Simulation summary

PBE+D3(BJ) gives a (11-20) film of LiGaS$_2$ (lithium gallium disulfide) (about 8 Å thick, orientation given in the ordered crystal's axes, with selenium in place of the outermost sulfur) a VBM depth below vacuum of 5.99 eV.
GGA-PBEsol predicts that a (100) slab of monoclinic GaNbO$_4$ (gallium orthoniobate) (space group #12) (17.9 Å slab) has a VBM depth below vacuum of 7.72 eV.
GGA-PBE gives the monoclinic ordered ZnS$_{0.5}$Se$_{0.25}$Te$_{0.25}$(010) surface (space group #8) (10.1 Å slab) a VBM depth below vacuum of 5.68 eV.
r²SCAN predicts that the trigonal Cd$_2$PI(11$\bar{2}$0) surface (space group #156) (4.3 Å slab) has a VBM depth below vacuum of 5.82 eV.
HSE gives a V$_{Ga}^{0}$ center in a sheet of GaSe (gallium monoselenide) (biaxial strain ε$_∥$ = +2%, cell size 36 atoms) a VBM depth below vacuum of 5.97 eV.
GGA-PBE predicts that a (100) film of ScYN$_2$ (film thickness ~8 Å, {110}-oriented with respect to the parent cubic axes) has a VBM depth below vacuum of 2.80 eV.
GGA-PBE gives the monoclinic zirconium(IV) oxide(100) surface (10.1 Å slab) a VBM depth below vacuum of 7.25 eV.
GGA-PBE predicts that the (11-20) surface of In2GaAlP4 (space group P3m1) (10.1 Å film) has a VBM depth below vacuum of 5.41 eV.
GGA-PBEsol predicts that the orthorhombic ordered Hf$_{0.75}$Ti$_{0.25}$O$_2$(010) surface (space group #71) (10.0 Å slab) has a VBM depth below vacuum of 7.43 eV.
vdW-DF-cx gives the tetragonal ordered Hf$_{0.5}$Zr$_{0.5}$O$_2$(110) surface (space group #88) (3.6 Å slab) a VBM depth below vacuum of 6.01 eV.
GGA-PBE predicts that the (11-20) surface of Ga3Al2P2As3 (space group R3m) (6.0 Å film) has a VBM depth below vacuum of 5.27 eV.
DFT-LDA gives a sheet of W2Se3Te (space group Pmc21) (1 layer) (remark: doubtful) a VBM depth below vacuum of 5.42 eV.
rev-vdW-DF2 predicts that a sheet of rhombohedral GeSb$_2$S$_2$Te$_2$ (space group #160) (1 layer thick) (remark: doubtful) has a VBM depth below vacuum of 4.48 eV.
GGA-PBE gives a (001) slab of tetragonal Ge (germanium) (space group #96) (slab thickness 10.5 Å, H-passivated) a VBM depth below vacuum of 5.05 eV.
GGA-PBE predicts that a sheet of orthorhombic WCu$_2$S$_2$Se$_2$ (space group #42) (2L) (remark: doubtful) has a VBM depth below vacuum of 4.99 eV.
rev-vdW-DF2 predicts that the (100) surface of Ag2HgSiTe4 (space group I-42m) (6.3 Å film) has a VBM depth below vacuum of 5.11 eV.
HSE06@PBE gives the trigonal NaCs$_2$Br$_3$(11$\bar{2}$0) surface (space group #164) (9.5 Å slab) a VBM depth below vacuum of 6.38 eV.
rev-vdW-DF2 gives the zinc-blende indium monoantimonide(110) surface (space group #216) (11.5 Å slab) a VBM depth below vacuum of 4.67 eV. In the lab, it shows an ionisation energy of 4.84 eV (single crystal, (110) face, 1x1 surface).
r²SCAN predicts that the (101) surface of Bi2O2Te (space group I4/mmm) (3.8 Å film) has a VBM depth below vacuum of 4.68 eV.
revTPSS predicts that the rhombohedral ordered AlP$_{0.2}$As$_{0.6}$Sb$_{0.2}$(11$\bar{2}$0) surface (space group #160) (8.1 Å slab) has a VBM depth below vacuum of 5.23 eV.
r²SCAN predicts that a sheet of monoclinic TiHf$_2$Se$_6$ (space group #12) (2L) has a VBM depth below vacuum of 5.54 eV.
rev-vdW-DF2 predicts that a sheet of PtSn$_2$SSe$_5$ (remark: doubtful) has a VBM depth below vacuum of 5.85 eV.
HSE06@PBE predicts that a 2D sheet of Sb2SSeTe (space group R3m, #160) (layer count 2) (remark: doubtful) has a VBM depth below vacuum of 5.17 eV.
PBE+D3(BJ) gives a (11$\bar{2}$0) slab of rhombohedral MgSnN$_2$ (magnesium tin nitride) (space group #160) (6.8 Å slab) a VBM depth below vacuum of 5.05 eV.